Computed values

The Si_Ge-Y_Ge associate in quartz-type GeO2 (charge -1, C1 symmetry, local vibrational mode: the 3rd highest of 7, in a phonon gap) was studied in r2SCAN meta-GGA (remark: the structure may be metastable in r2SCAN), where its share of the mode's kinetic energy (on an O 1.65 Å from the defect's Si) equals 0.30, its share of the mode's kinetic energy (on the defect's Si) equals 0.17, its share of the mode's kinetic energy (on an O 1.64 Å from the defect's Si, the higher in share of 2 such) equals 0.14, its share of the mode's kinetic energy (on an O 1.58 Å from the defect's Si) equals 0.13, its share of the mode's kinetic energy (on an O 1.64 Å from the defect's Si, the lower in share of 2 such) equals 0.04 and its share of the mode's kinetic energy (on a nearby Ge) equals 0.04.
Within r2SCAN meta-GGA, the N_Ge-N_Ge associate in Ge (at the measured lattice, charge 0, D3d symmetry, local vibrational mode: the 2nd highest of 3, shared by the defect's N and N, 2-fold degenerate) (remark: the cell may be too small) is found to have a share of the mode's kinetic energy (on the other of the defect's two N) of 0.53 and a share of the mode's kinetic energy (on one of the defect's two N) of 0.39.